Calculated properties

Within DFT (r2SCAN), Mn2Nb5 (R-3m) is found to have a lowest optical-branch frequency at the BZ center (negative for an imaginary mode) of 143.4 cm-1.
the Sr-Au-Zn compound SrAu2Zn (#166) was studied in DFT-PBEsol, where its lowest optical-branch frequency at the BZ center (negative for an imaginary mode) equals 69.23 cm-1, its phonon-limited in-plane resistivity ρab at 300 K equals 8.683 uOhm cm, its c-axis ρe-ph at 300 K equals 33.29 uOhm cm, its EPC constant λ equals 0.386 and its conduction-electron mean free path at 300 K equals 11.71 nm.
Within hybrid DFT (HSE06), D03 Ta3W (#225) is found to have a lowest optical-branch frequency at the BZ center (negative for an imaginary mode) of 145.8 cm-1.
Within DFT-PBEsol, lutetium tantalum nitride (Lu3TaN4) (#65) is found to have a lowest optical-branch frequency at the BZ center (negative for an imaginary mode) of 111.2 cm-1.
LiSr2PO (#123) was studied in SevenNet-0+D3(BJ) (machine-learned potential), where its lowest optical-branch frequency at the BZ center (negative for an imaginary mode) equals 58.32 cm-1.
Within LDA+U, 3R-CuInO2 is found to have a lowest optical-branch frequency at the BZ center (negative for an imaginary mode) of 125.6 cm-1.
Within hybrid DFT (HSE06), MgGeP2 (I-42d) (+1.5% shear strain between [100] and [001]) is found to have a lowest optical-branch frequency at the BZ center (negative for an imaginary mode) of 115.0 cm-1.
potassium lanthanum iron oxide (KLa2FeO6) (#148) was studied in DFT (r2SCAN), where its lowest optical-branch frequency at the BZ center (negative for an imaginary mode) equals 123.1 cm-1.